Simulation summary

According to optB88-vdW, a 2D sheet of InSbTe<sub>3</sub> (R3m, rhombohedral) (1 monolayer) has a theoretical lowest direct band-gap energy E<sub>dir</sub> of 0.996 eV.